We ran PW6B95-D3(BJ)//ωB97X-D3(BJ) (ωB97X-V for some structures) on the product complex of the gas-phase ligand exchange MnCp2 + AlCl3 → MnCpCl + AlCpCl2 (sextet) (remark: not checked against measurements; a ground state's spin is unsure) and found that its enthalpy at 298 K relative to the separated reactants is -138.2 kJ/mol.